First-principles data

compound & case & functional & remark & quadrupole coupling C_Q of ¹¹⁵In [MHz] & field-gradient asymmetry η \\
\hline
a-InGaZnO$_4$ (low density, 5.24 g/cc) & In atom (bonded to 6 O; 3.36 Å from the defect) (the lower in coupling of 2 such) at an O vacancy holding two H (charge 0; as two H on metals; the missing O was bonded to 2 Ga and 1 Zn; nearest metals Ga at 1.9 Å, Zn at 2.1 Å, Ga at 2.2 Å, In at 3.4 Å and Ga at 3.7 Å) & DFT (r2SCAN) & such values missed their lab check, which had only other elements; a learned potential made the glass & -276 & 0.70 \\